Calculated properties

Calculations on Ag4Zn5Sn in Immm with r²SCAN yield a D(E<sub>F</sub>) with spin-orbit interaction of 0.28 per eV per atom.